Within DFT-r2SCAN, intermetallic Mo5Ag2 (space group C2/m, No. 12) is found to have a formation energy of 0.49 eV per atom.